Formula, Space group, Functional, Shear modulus (Hill average) [GPa], Young's modulus (Hill average) [GPa], Elastic constant C11 [GPa], Elastic constant C12 [GPa], Elastic constant C44 [GPa]
SrY2Se4, Fd-3m, PBEsol, 6.36, 18.30, 50.88, 48.76, 16.49